{"compound": "ordered Cs0.5Rb0.5CN", "space_group": "No. 7", "system": "2/2 superlattice", "method": "DD-PBE0", "calculated band gap Eg [eV]": 8.65}
{"compound": "TiIrRh", "space_group": "No. 13", "system": "2/2 superlattice", "method": "hybrid DFT (HSE06)", "density of states within about 0.4 eV of the Fermi energy [states/eV per atom]": 0.450}
{"compound": "Y2Pt2NiPdIn2", "space_group": "No. 156", "system": "1/1 superlattice", "method": "vdW-DF-C09", "remark": "doubtful: it includes the strain energy of another functional's geometry", "formation energy per atom [eV/atom]": -0.79}
{"compound": "SnCdTe2", "space_group": "No. 186", "method": "optPBE-vdW", "formation energy per atom [eV/atom]": -0.22}